Relaxed structures from a DFT study of the reaction N2H4* → NH2NH* + H* on Ir(111) precovered with 2.9 PF3 per nm²

They can include metastable forms and reference structures, such as a clean host or a free molecule. Learned potentials proposed many of the starting structures, and made any amorphous part.

A slab (F9Ir96P3), relaxed in rev-vdW-DF2 with the first 64 atoms held:
108
Lattice="10.9144 0 0 -5.4572 9.4522 0 0 0 27.5" pbc="T T F"
Ir 1.364 0.788 6
Ir 4.093 0.788 6
Ir 6.822 0.788 6
Ir 9.55 0.788 6
Ir 0 3.151 6
Ir 2.729 3.151 6
Ir 5.457 3.151 6
Ir 8.186 3.151 6
Ir -1.364 5.514 6
Ir 1.364 5.514 6
Ir 4.093 5.514 6
Ir 6.822 5.514 6
Ir -2.729 7.877 6
Ir 0 7.877 6
Ir 2.729 7.877 6
Ir 5.457 7.877 6
Ir 0 0 8.228
Ir 2.729 0 8.228
Ir 5.457 0 8.228
Ir 8.186 0 8.228
Ir -1.364 2.363 8.228
Ir 1.364 2.363 8.228
Ir 4.093 2.363 8.228
Ir 6.822 2.363 8.228
Ir -2.729 4.726 8.228
Ir 0 4.726 8.228
Ir 2.729 4.726 8.228
Ir 5.457 4.726 8.228
Ir -4.093 7.089 8.228
Ir -1.364 7.089 8.228
Ir 1.364 7.089 8.228
Ir 4.093 7.089 8.228
Ir 0 1.575 10.456
Ir 2.729 1.575 10.456
Ir 5.457 1.575 10.456
Ir 8.186 1.575 10.456
Ir -1.364 3.938 10.456
Ir 1.364 3.938 10.456
Ir 4.093 3.938 10.456
Ir 6.822 3.938 10.456
Ir -2.729 6.301 10.456
Ir 0 6.301 10.456
Ir 2.729 6.301 10.456
Ir 5.457 6.301 10.456
Ir -4.093 8.665 10.456
Ir -1.364 8.665 10.456
Ir 1.364 8.665 10.456
Ir 4.093 8.665 10.456
Ir 1.364 0.788 12.684
Ir 4.093 0.788 12.684
Ir 6.822 0.788 12.684
Ir 9.55 0.788 12.684
Ir 0 3.151 12.684
Ir 2.729 3.151 12.684
Ir 5.457 3.151 12.684
Ir 8.186 3.151 12.684
Ir -1.364 5.514 12.684
Ir 1.364 5.514 12.684
Ir 4.093 5.514 12.684
Ir 6.822 5.514 12.684
Ir -2.729 7.877 12.684
Ir 0 7.877 12.684
Ir 2.729 7.877 12.684
Ir 5.457 7.877 12.684
Ir 1.368 2.349 14.896
Ir 4.106 2.356 14.888
Ir 6.826 2.368 14.916
Ir 9.548 2.356 14.887
Ir -0.005 4.729 14.899
Ir 2.742 4.73 14.896
Ir 5.472 4.722 14.912
Ir 8.179 4.72 14.912
Ir -4.087 7.086 14.886
Ir -1.362 7.098 14.913
Ir 1.369 7.095 14.887
Ir 4.101 7.101 14.914
Ir -2.718 9.44 14.912
Ir -0.002 9.446 14.916
Ir 2.738 9.447 14.916
Ir 5.452 9.44 14.914
Ir 0.014 1.591 17.074
Ir 2.73 1.591 17.068
Ir 5.454 1.575 17.067
Ir 8.206 1.573 17.068
Ir -1.324 3.93 17.069
Ir 1.38 3.929 17.075
Ir 4.082 3.928 17.073
Ir -2.726 6.297 17.071
Ir 0.027 6.273 17.073
Ir 2.722 6.28 17.069
Ir 5.474 6.297 17.069
Ir 1.382 8.647 17.068
Ir -4.074 8.651 17.069
Ir 6.834 3.93 17.303
Ir -1.349 8.655 17.304
Ir 4.109 8.657 17.303
P 6.833 3.926 19.457
P -1.343 8.655 19.458
P 4.111 8.658 19.458
F 3.4 0.368 20.231
F 8.896 0.4 20.227
F 6.204 2.706 20.222
F 8.2 3.991 20.227
F 6.09 5.078 20.227
F -1.993 7.447 20.226
F 3.417 7.478 20.228
F 5.484 8.646 20.223
F 0.031 8.69 20.222
